DFT results

r2SCAN+U run on double perovskite Ca2CoReO6 finished: net moment = 0.2 μB/atom
r2SCAN, for the best-conducting or the mean polarisation run on strontium tantalum niobium oxide Sr2TaNb4O9 (P4/mmm) finished: photon energy at which transitions between bands give an ε2 of 1 for the best-conducting or the mean polarisation = 0.65 eV
r2SCAN+rVV10 run on ordered Mg0.25Zn0.75Se (P-43m) finished: lattice thermal conductivity along a at 300 K by the Boltzmann equation in r2SCAN = 13.13 W/(m K), lattice thermal conductivity along b at 300 K by the Boltzmann equation in r2SCAN = 13.13 W/(m K), lattice thermal conductivity along c at 300 K by the Boltzmann equation in r2SCAN = 13.13 W/(m K), free path beyond which half of the heat is carried at 300 K by the Boltzmann equation in r2SCAN = 116.6 nm, mean lattice thermal conductivity with one isotope of each element at 300 K by the Boltzmann equation in r2SCAN = 13.79 W/(m K), share of the heat-carrying phonons' scattering that is by four-phonon collisions at 300 K by the Boltzmann equation in r2SCAN = 16.0 %
r2SCAN meta-GGA run on Cu2Al2TeS3 (C2) finished: lattice thermal conductivity in its best direction at 300 K by the Boltzmann equation in r2SCAN = 6.34 W/(m K)
r2SCAN+rVV10 run on Bi2Ge2Se5 (P-3m1) finished: density = 6.83 g/cm³, energy above competing phases = 41 meV/atom, cohesive energy = 3.28 eV/atom
perturbation theory (r2SCAN) run on lanthanum indium oxide La3InO6 (Cmc2_1) finished: electronic permittivity, as AMSET was given it = 4.2
r2SCAN meta-GGA run on intermetallic Cr2Ru (I4/mmm) finished: calculated band gap = 0.0 eV
r2SCAN meta-GGA run on intermetallic Mn2RhSn3 (Cmmm) finished: volume = 20 Å³/atom
r2SCAN meta-GGA run on intermetallic Li6Cd3In (P2_1/m) finished: spin polarisation of the current, negative for the minority spin = 0.00 %, lowest plasma frequency of any direction = 4.28 eV, highest plasma frequency of any direction = 5.66 eV, resistivity times mean free path = 16.0 10⁻¹⁶ Ω m², resistivity times mean free path, along the best axis = 12.9 10⁻¹⁶ Ω m², resistivity times mean free path, along the worst axis = 21.0 10⁻¹⁶ Ω m²
r2SCAN+rVV10 run on sulvanite-type Cu3NbTe4(100) slab finished: ionization energy = 4.6 eV
DFT-LDA run on ruthenium silicide Ru2Si (Pnma) finished: volume = 13 Å³/atom
r2SCAN meta-GGA run on LiCaP (Pnma), (201) surface finished: surface energy = 1.0 J/m2
HSE06 hybrid DFT run on strontium tungsten oxide Sr3WO6 (P2_1/c) finished: calculated band gap = 4.6 eV
Boltzmann equation in the hybrid HSE06 run on MgFeCrO4 (P4122), temperature: 300 finished: mean width of the phonons, as a share of their frequency, at 300 K by the Boltzmann equation in HSE06 = 0.60 %, share of the lattice thermal conductivity that is tunnelling between modes at 300 K by the Boltzmann equation in HSE06 = 1.70 %
r2SCAN meta-GGA run on α-Hf(20-21) slab finished: work function = 3.8 eV; vs measured: Hf (P63/mmc): work function = 3.53 eV (thermionic)
r2SCAN+U run on nickel titanium fluoride NiTiF6 (R-3) finished: density = 3.63 g/cm³, energy above competing phases = -45 meV/atom
r2SCAN+U+rVV10 run on Sr2CuO2Br (R-3m) finished: shear modulus = 20 GPa, Young's modulus = 54 GPa
HSE06 hybrid DFT run on PrZnSbO (P4/nmm) (remark: 4f levels left out) finished: calculated band gap = 0.8 eV
r2SCAN meta-GGA run on SmPdGa3 (I-4m2) finished: width of the hyperbolic range of photon energy = 0.00 eV, chroma C* = 4, lightness L* = 74, redness a* = 2, yellowness b* = -3, least plasma energy over polarisations = 4.91 eV
derived from first-order quasi-harmonic phonons in HSE06 (with r2SCAN's k-mesh correction) run on magnesium zirconium oxide MgZrO3 (R-3) finished: thermoelastic relaxation strength at 300 K by HSE06 = 11.12 parts per thousand
r2SCAN+rVV10 run on intermetallic NaIn2Ga(100) slab (Pnma) finished: work function = 3.2 eV
r2SCAN meta-GGA run on wurtz-stannite Ag2CdSnS4 finished: net moment = 0.0 μB/atom
r2SCAN+rVV10, at 0 K, by one route run on CdBeSe2 (Pna21) finished: spontaneous polarisation = 59.1 μC/cm²
r2SCAN meta-GGA run on tantalum germanide TaGe (P2_13), (111) facet finished: surface energy = 2.1 J/m2